DFT results

Formula & Symmetry & System & Theory & Remark & Result \\
\hline
otherwise clean Si(001)-2×1 & - & reaction SiH2Cl* → SiHCl* + H* (decomposition of an adsorbed fragment; the group's H moves to a surface Si atom that is three or more bonds from its site, and its Si atom bonds to a surface Si atom that is two bonds from its site) at the two atoms of one dimer (Ge-SiH2Cl and Ge-Cl), 2.36 nm² cell & transition-state theory on HSE06-D3(BJ)//r²SCAN+rVV10 & r2SCAN+rVV10 missed its lab check on barriers; a lower path may exist; other bonds change too & log10 of the rate constant of crossing the barrier in s⁻¹ (400 °C) 0.6; log10 of the rate constant of crossing the barrier in s⁻¹ (600 °C) 3.3; log10 of the rate constant of crossing the barrier in s⁻¹ (800 °C) 5.0; log10 of the rate constant of crossing the barrier in s⁻¹ (1000 °C) 6.1 \\
MgO & Fm$\bar{3}$m, cubic & Ni at an interstitial site & HSE06 hybrid DFT & a lower state may be missing; less sure for a partly filled d or f shell; the host's gap may be too narrow; this method missed its lab check & transition level above valence band (+2/+1) 1.94 eV; transition level below conduction band (+2/+1) 4.59 eV; transition level above valence band (+1/0) 4.27 eV; transition level below conduction band (+1/0) 2.27 eV \\